Calculated properties

With HISS, we obtain for triclinic C₆H₁₀Cl₄N₄Pd (P1̄) a computed E_gap of 4.40 eV.

Calculations on tetragonal magnesium lithium tin sulfide (MgLi₂SnS₄) (I4̄2m) with mBJ yield a computed E_gap of 3.34 eV.

With HSEsol, we obtain for rhombohedral Pd₃AuSn₆ intermetallic (R3̄m) a computed E_gap of 0.00 eV.

Calculations on RbKNaAuF6 (F-43m) with HSEsol yield a computed E_gap of 0.00 eV.

Calculations on monoclinic calcium vanadium oxide (CaV₂O₆) (C2/m) (-2.4% biaxial strain in the (001) plane) with HSE06 hybrid DFT yield a computed E_gap of 4.53 eV.

With HSE06 hybrid DFT, we obtain for monoclinic Ta₂WMo₆ intermetallic (C2/m) (-1% uniaxial strain along [001]) a computed E_gap of 0.00 eV.

Calculations on BaGa4O7 (Pmn21) (+1% biaxial strain in the (001) plane, other dimensions held) with HSE06 hybrid DFT yield a computed E_gap of 4.63 eV.

With HSE06 hybrid DFT, we obtain for rhombohedral yttrium chromium aluminum oxide (YCr₂AlO₆) (R3) a computed E_gap of 4.22 eV.

Calculations on monoclinic C₁₀F₈ (P2₁/c) (at 1 GPa) with rVV10 yield a computed E_gap of 2.88 eV.

Calculations on hexagonal molybdenum telluride (MoTe₂) (P6̄m2) (at 2 GPa) with HSE06 hybrid DFT yield a computed E_gap of 1.10 eV. When MoTe2 (2H, P63/mmc) at ambient pressure is measured, the band gap is 1.0 eV.

Calculations on V2WSi6 (C222) (+1% uniaxial strain along [001]) with r2SCAN meta-GGA yield a computed E_gap of 0.00 eV.

With DFT-LDA, we obtain for rhombohedral tin carbide (SnC) (R3m) a computed E_gap of 0.91 eV.